Computed values

Crystal & System & Theory & Remark & Result \\
\hline
Si(100)-(2×1) surface with one NH2 and one H per dimer (all NH2 on the same side of the dimer row) & etch step (*Si)2(*SiH)Si(NH2) + H2O(g) + H2O(g) → (*Si)2(*SiH)Si(OH) + H2O(g) + NH3(g) (H2O replacing NH2, with a second H2O as the proton's relay), 1.18 nm² cell & HSE06-D3(BJ)//r2SCAN+rVV10 & r2SCAN+rVV10 missed its lab check on barriers & barrier height ΔE‡ above the adsorbed pre-reaction complex 0.99 eV; ΔE‡ measured from the separated reactants -0.09 eV; energy barrier for the back reaction from the adsorbed product complex 0.92 eV \\
bare TiN(100) & reaction [C3H7O]* + Ru(EtCp)2 → EtCp* + [C3H7O]Ru(EtCp) (Ru(EtCp)2 = bis(ethylcyclopentadienyl)ruthenium) at a full inhibitor layer of isopropanol (bound by iPrOH → C3H7O* + ½ H2; 5.0 per nm²), less one molecule per cell,, 1.78 nm² cell, gas at 10 Pa & transition-state theory on rev-vdW-DF2//r2SCAN+rVV10 & not checked against measurements; from a constrained structure, not a true saddle; the final products' energy is unknown; with estimated vibrations & log10 of the net turnover frequency in s⁻¹ at 150 °C, neglecting competing reactions -65.1; log10 of the net turnover frequency in s⁻¹ at 250 °C, neglecting competing reactions -52.8; log10 of the net turnover frequency in s⁻¹ at 350 °C, neglecting competing reactions -44.5 \\